DFT-r2SCAN predicts that TaMoCo6 (#187) has an elastic constant (C11) of 382 GPa, an elastic constant (C12) of 175 GPa, an elastic constant (C13) of 111 GPa, an elastic constant (C33) of 423 GPa and an elastic constant (C44) of 97.3 GPa.

r2SCAN+U gives SrAg2MnV2O8 (#15) an elastic constant (C44) of 29.8 GPa, an elastic constant (C55) of 31.2 GPa, an elastic constant (C66) of 36.4 GPa, an elastic constant (C15) of 11.4 GPa, an elastic constant (C25) of 8.8 GPa and an elastic constant (C35) of -5.1 GPa.

r2SCAN+U predicts that Ba2TaVO6 (#139) has an elastic constant (C11) of 334 GPa, an elastic constant (C12) of 98.7 GPa, an elastic constant (C13) of 93.7 GPa, an elastic constant (C33) of 278 GPa, an elastic constant (C44) of 94.9 GPa and an elastic constant (C66) of 109 GPa.

DFT-r2SCAN predicts that La2Zn5Sn (#63) has an elastic constant (C44) of 33.5 GPa, an elastic constant (C55) of 53.9 GPa and an elastic constant (C66) of 35.6 GPa.